Crystal	System	Theory	Remark	Energy change from the stoichiometric interface (relative to O2 and F2 at 0 K, uncorrected) [eV per O replaced]
ferroelectric Pca2_1 ZrO<sub>2</sub>(001) film sandwiched between Ti-terminated TiN(111) electrodes under short-circuit conditions	8 cation planes thick, rock-salt TiN strained to fit the film, abrupt single-domain model, polarization counted from cubic fluorite, with 1/2 O removed and 1/2 F added for each outermost cation at its top interface, polarized toward the top interface	RPBE on r2SCAN+rVV10 geometries	not checked against measurements; includes any change in the interface's reconstruction	0.30
(001)-oriented polar orthorhombic ZrO<sub>2</sub> (space group Pca2_1) between short-circuited (110)-oriented molybdenum electrodes	8 cation planes, bcc Mo electrodes strained to the film, abrupt interfaces, single domain, P relative to cubic fluorite, top interface with 1/2 O removed and 1/2 F added per outermost cation, P pointing toward the top interface	r2SCAN+rVV10	not checked against measurements; includes any change in the interface's reconstruction	0.03